| formula | space group | system | method | remark | result |
|---|---|---|---|---|---|
| a-HfO2 with an OH site density of 6.7 sites/nm² | - | Mo(CO)6 adsorbed, surface cell area 1.19 nm² | transition-state theory on rev-vdW-DF2//r²SCAN+rVV10 | not checked against measurements; one patch of a glass that a learned potential made | Arrhenius activation energy of molecular desorption (250 °C) 0.45 eV; log10 of the rate constant of molecular desorption in s⁻¹ (150 °C) 11.5; log10 of the rate constant of molecular desorption in s⁻¹ (250 °C) 12.5 |
| wurtzite GaN with Zn on 6.25% of the cation sites and Mo on 2.08% of the cation sites | - | stress-free, one quasi-random Ga44Zn3MoN48 cell | DFT-r2SCAN | not checked against measurements | lattice constant a 3.195 Å; lattice constant c 5.195 Å |
| reaction Ir(CH2CHCHCH2)(Cp)* + O* → Ir(CH2CHCHCH2)* + cyclo[CH(O)CHCHCHCH]* on Ir(211) | - | - | harmonic transition-state theory on RPBE//rev-vdW-DF2 | the barrier may be far too high, as the path may not begin at the reactant's lowest pose; DFT didn't follow the whole path | log10 of the forward rate constant in s⁻¹ (200 °C, per site at unit coverages) -27.6; log10 of the forward rate constant in s⁻¹ (300 °C, per site at unit coverages) -20.6; log10 of the forward rate constant in s⁻¹ (400 °C, per site at unit coverages) -15.6; log10 of the backward rate constant in s⁻¹ (300 °C, per site at unit coverages) -30.7 |
| interstitial H near the interface of pseudomorphic Ge on Si(001) | - | 2.7 Å into the Si from interface 1, bonded to 1 Ge + 1 Si at charge +1, bonded to 1 Si at charge -1, Fermi level at the VBM of Ge, against H2 molecules | HISS | one site in one model; not checked against measurements | formation energy (charge 0) 1.90 eV; formation energy (charge -1) 1.60 eV |
| amorphous InGaZnO_x (In/Ga/Zn molar ratio 2/1/1) | - | O atom (bonded to 4 In; 3.12 Å from the defect) at interstitial H (charge +1; as a hydroxyl; nearest metals Zn at 2.5 Å, Ga at 2.5 Å, In at 2.6 Å, Ga at 2.7 Å and In at 2.8 Å) | LAK on r²SCAN geometries | such values missed their lab check; a learned potential made the glass | quadrupole coupling C_Q of ¹⁷O 2.37 MHz |
| non-crystalline Ga-Zn oxide of metal composition Ga:Zn = 1:5 | - | Zn atom (bonded to 4 O; 2.30 Å from the defect) at interstitial H (charge +1; as a hydroxyl; nearest metals Zn at 2.3 Å, Zn at 2.4 Å, Zn at 2.5 Å, Zn at 2.7 Å and Zn at 3.0 Å) | HSE06 on r²SCAN geometries | such values missed their lab check; a learned potential made the glass | quadrupole coupling C_Q of ⁶⁷Zn -28.8 MHz |
| scandium osmium boride (Sc2Os5B4) | #55 | r2SCAN-optimized geometry with lattice parameters c < a < b | DFT-r2SCAN | - | product ρλ of resistivity and mean free path (constant mean free path, along a) 97.7 ×10⁻¹⁶ Ω m²; product ρλ of resistivity and mean free path (constant mean free path, along b) 38.0 ×10⁻¹⁶ Ω m²; product ρλ of resistivity and mean free path (constant mean free path, along c) 52.0 ×10⁻¹⁶ Ω m²; product ρλ of resistivity and mean free path (constant mean free path, from the conductivity's mean over directions) 53.8 ×10⁻¹⁶ Ω m² |
| the hcp Ru(0001) / about 10 Å of melt-quenched Ta2ON / hcp Ru(0001) junction | - | the lowest in energy of 3 small samples, listed from the bottom up, close-packed rows parallel | DFT-r2SCAN | this method missed its lab check; a learned potential made the glass | rigid work of separation (at the weakest rigid cut) 3.50 J/m²; relaxed work of separation (at the weakest rigid cut) 2.22 J/m²; rigid work of separation (between the lower Ru and the Ta2ON) 6.30 J/m²; rigid work of separation (between the Ta2ON and the upper Ru) 5.79 J/m² |